Computed values

crystal, space group, case, method, remark, result, experiment
CoNiTe₂, "P3̄m1, no. 164", -2% axial strain in the [0001] direction, SevenNet-l3i5 (machine-learned potential), -, E_strain 3.605 meV atom⁻¹; axial stress under uniaxial loading (tensile positive) -3.241 GPa, -
Pb₂ZrTiO₆, "P4mm, no. 99", -2% axial strain in the [001] direction, GGA-PBE, -, lattice parameter along the a axis 5.700 Å; lattice parameter c 4.345 Å; calculated density 7.641 g/cm3; ⟨dNN⟩ 2.053 Å; shortest bond length from Pb to its first coordination sphere 2.543 Å; maximum first-shell Pb–neighbour separation r_max 2.543 Å, -
Ni₂AuSn, "P4₂/mmc, no. 131", -, MACE-MPA-0 (machine-learned potential), -, VRH shear modulus G 32.04 GPa; polycrystalline Young's modulus (Hill) 89.45 GPa; highest Γ-point phonon frequency of the simulation cell 195.8 cm⁻¹; E − E(Fm3̄m ordering) 58.00 meV atom⁻¹, -
HfSn₂GeO₈, "Cm, no. 8", -, vdW-DF2, -, ΔEf -2.0 eV/atom, -
WSSe, "R3m, no. 160", under biaxial strain of +1.5% in the (0001) plane, PBE+D3(BJ), -, (0001) out-of-plane strain -0.772 %, -
Hf₄CN₃, "C2/m, no. 12", "C2/m-ordered, unlike-pair fraction 46%", SCAN, doubtful: it includes the strain energy of another functional's geometry, ΔEf -1.8 eV/atom, -
ordered CdS₀.₅Se₀.₅, "P3m1, no. 156", +0.5% axial strain in the [112̄0] direction, PBE0@PBE, -, theoretical band gap Eg 2.3 eV, -
CaBaHf₂O₆, "P4/mmm, no. 123", -, GGA-PBE, -, incompressibility 162 GPa, -
Mn, "Fm3̄m, no. 225", initial structure: Fmmm, GGA-PBEsol, -, total density of states (TDOS) at EF 1.451 states/eV per atom; Fermi velocity averaged over the Fermi surface 4.147 10⁵ m/s; energy relative to fcc 0.00 meV atom⁻¹, -
Ba₂MnB₂O₆, "R3̄m, no. 166", -, r²SCAN, -, max. atomic spin moment ms 4.560 μB, -
MoN, "P6₃mc, no. 186", -, PET-OMat-S (machine-learned potential), -, volume 12 Å³/atom, -
SnGe₄STe₄, "R3m, no. 160", under biaxial strain of +1.5% in the (112̄0) plane, GGA-PBE, doubtful, hole eff. mass (directional harmonic avg.) 0.206 m0, -
SrMgTi₂O₆, "I4mm, no. 107", -, r²SCAN, doubtful, hole eff. mass (directional harmonic avg.) 1.429 m0, -
BaLaTi₂O₆, "Fm3̄m, no. 225", constrained to the BaLaFe₂O₆ lattice, GGA-PBE, -, density of electronic states g(E) within roughly 0.2 eV on either side of the Fermi level 0.216 states/eV per atom, -
CdSi₂, "R3̄m, no. 166", -, MACE-MPA-0 (machine-learned potential), -, volume 21 Å³/atom, -
ordered GaP₀.₅As₀.₅, "P3m1, no. 156", -, rSCAN, -, theoretical direct band gap 1.299 eV, "GaP0.5As0.5 (alloy, F-43m): smallest direct gap = 2.04 eV (polycrystal, 1e+17 carriers per cm³, 300 K, electroreflectance)"